Calculated properties

K4SeTe (P4/mmm, No. 123), same cell size and shape as Rb4TeSe / HISS+SOC (remark: without LO-TO splitting) / highest zone-center phonon frequency: 131 cm-1
CrHf4W (P4/mmm, No. 123) / optB86b-vdW+SOC / calculated band gap: 0.00 eV
AlNb2Ti (P42/mmc, No. 131) / r2SCAN+D3(BJ)-ATM+SOC / formation energy: -0.23 eV/atom
HfRu4Sb4Zr3 (P-43m, No. 215) / DFT-LDA / density of states within about 0.4 eV of the Fermi level: 1.074 states/eV per atom / energy of mixing from HfRuSb and ZrRuSb in the F-43m structure: -0.317 meV/atom
Br2ITl (P63/mmc, No. 194) / DFT-LDA / formation energy: -0.72 eV/atom
GeNbNi6 (P-6m2, No. 187) / r2SCAN meta-GGA / density: 9.310 g/cm³ / mean distance to the nearest neighbour: 2.498 Å / lattice constant a: 5.069 Å / lattice constant c: 4.150 Å / mean distance from the Ge site to its 12 nearest neighbours: 2.540 Å
Li2NaSb (R3m, No. 160) / PET-OMat-S (machine-learned potential) / volume: 25.4 Å³/atom
CaLa2Te3 (P-3m1, No. 164) / DFT-LDA / formation energy: -1.63 eV/atom